Simulation summary

Within PBEsol on rescaled r2SCAN geometries, an added oxygen atom in amorphous Ru70Ta30 (in one cell, at the most stable site, with nearby atoms Ta 2.05, Ta 2.08, Ru 2.11, Ta 2.27, Ru 2.35 Å away, without zero-point energy) (remark: not checked against measurements; a learned potential made the glass) is found to have an energy change per atom on dissolving from triplet O2 gas into the most stable site of -2.94 eV. an extra F atom in amorphous WN (in one cell, at the most stable site, with nearby atoms W 2.04, W 2.04, N 2.32, N 2.34 Å away, without zero-point energy) was studied in RPBE on rescaled r2SCAN geometries (remark: not checked against measurements; a learned potential made the glass), where its lowest site solution energy per atom referenced to gaseous F2 equals -2.12 eV. an extra F atom in amorphous MoN (in one cell, at the most stable site, with nearby atoms Mo 2.08, Mo 2.22, Mo 2.40 Å away, without zero-point energy) was studied in PBEsol on rescaled r2SCAN geometries (remark: not checked against measurements; a most stable site has a host atom moved to another place, and a lower one may have been missed; a learned potential made the glass), where its lowest site solution energy per atom referenced to gaseous F2 equals -3.53 eV. an extra N atom in amorphous Ta4N5 (mean over cells, without zero-point energy) was studied in PBEsol on rescaled r2SCAN geometries (remark: not checked against measurements; the glass itself settled at a site, which makes this unsure; a most stable site has a host atom moved to another place, and a lower one may have been missed; a learned potential made the glass), where its lowest site solution energy per atom referenced to gaseous N2 equals -1.88 eV.